- GeS, two-dimensional crystal, under an in-plane biaxial strain of +1%: GGA-PBEsol average nearest-neighbor distance 2.374 Å, vertical distance between the top and bottom atoms 2.421 Å, minimum first-shell coordination distance d_min of S 2.374 Å, longest S bond length in the first coordination shell 2.514 Å